Simulation summary

| Formula | Symmetry | Functional | Remark | Energy of mixing from GeSi2N4 and GeHf2N4 in the Pm structure [meV/atom] |
|---|---|---|---|---|
| GeHfSiN₄ | Pm | PBE | doubtful: it includes the strain energy of another functional's geometry | 44.49 |